Computed values

Within PBEsol, ZnCaO2 (P-4m2) (-0.75% biaxial strain in the (001) plane) is found to have a relative change in the (001) interplanar spacing of 2.249 %.
Within PBEsol, ordered Hf0.25Zr0.75O2 (P-4m2) (-2.4% biaxial strain in the (001) plane) is found to have a relative change in the (001) interplanar spacing of 1.187 %.
Within PBE, ordered SrHf0.5Zr0.5O3 (P4/mbm) (+1.2% biaxial strain in the (001) plane) is found to have a relative change in the (001) interplanar spacing of -0.594 %.
Within PBEsol, L10 FeNi (P4/mmm) (-0.75% biaxial strain in the (001) plane) is found to have a relative change in the (001) interplanar spacing of 0.760 %.
Within PBE, ordered Ni3Ge0.5Si0.5 (P4/mmm) (-2% biaxial strain in the (001) plane) is found to have a relative change in the (001) interplanar spacing of 2.064 %.
Within PBE, InNaO (P4/mmm) (-0.75% biaxial strain in the (001) plane) is found to have a relative change in the (001) interplanar spacing of 0.134 %.
Within PBE, ordered InP0.8As0.2 (I-4m2) (+0.75% biaxial strain in the (001) plane) is found to have a relative change in the (001) interplanar spacing of -0.793 %.
Within PBE, AlTlH4 (I4/mcm) (+3% biaxial strain in the (001) plane) is found to have a relative change in the (001) interplanar spacing of -2.471 %.